DFT results

Q: What does DFT (PBEsol) give for orthorhombic Pt₇Mn (Cmmm, #65) (-0.75% equibiaxial strain in (001))?
A: The lattice constant a is 5.438 Å, the lattice constant b is 11.00 Å, the lattice constant c is 3.931 Å, the density is 20.07 g/cm³, the mean distance to the nearest neighbour is 2.695 Å and the shortest distance from Pt to its first shell of neighbours is 2.674 Å.